Calculated properties

Si (silicon), Si_i-Ge_Si associate, charge +1, spin 1/2, about Cs symmetry, nucleus: Si with 4 Si at 2.35 to 2.37 Å, 4.47 Å from the atom with the most spin
functional: r2SCAN on HSE06 geometries
remark: this charge is never the stable one; the isotropic part lacks core polarization
isotropic hyperfine interaction with the ²⁹Si nucleus: -61.6 MHz
anisotropic HF interaction constant b for ²⁹Si (defined by A∥ = a + 2b): -2.14 MHz

amorphous InGaZnO4 with 6.9 OH/nm², reaction O-H* + O-Hf(NEtMe)3* → (O)2Hf(NEtMe)2* + HNEtMe (later ligand exchange; following O-H* + Hf(NEtMe)4 → O-Hf(NEtMe)3* + HNEtMe; the grafted Hf is bonded to two O of the surface), 1.16 nm² cell
functional: RPBE//r2SCAN+rVV10
remark: not checked against measurements; one patch of a glass that a learned potential made
reaction energy to the separated products at the best site found: 0.34 eV

reaction Ru(EtCp)(dmpd)* → Ru(cyclo[C(CHCH3)CHCHCHCH])(dmpd)* + H* on Ru(0001) precovered with 7.5 O per nm², 1.59 nm² cell, dmpd: 2,4-dimethylpentadienyl
functional: harmonic transition-state theory on optB88-vdW//rev-vdW-DF2
remark: the same calculation in rev-vdW-DF2 missed its lab check on clean surfaces' barriers; the barrier may be too high, as the path starts above the reactants' lowest state; any barrier to entering the layer is left out; may be too fast, as any rise to the separated fragments isn't counted
log10 of the reactive sticking coefficient at 300 °C, neglecting site blocking by the layer: 0.0

amorphous Al2O3 with 7.2 OH/nm², reaction C3H9Si* + H2O → C3H10OSi + H* at a full inhibitor layer of (dimethylamino)trimethylsilane (bound by SiMe3(NMe2) + H* → SiC3H9* + C2H7N; 2.7 per nm²), 1.11 nm² cell
functional: optB88-vdW//r2SCAN+rVV10
remark: r2SCAN+rVV10 missed its lab check on layers' densities and losses; a higher saddle may lie on the way; a lower path may exist; one patch of a glass that a learned potential made; the slab has a lower form
ETS − EIS, with the adsorbed state as initial state (IS): 1.74 eV
ΔETS (vs. separated reactants): 0.93 eV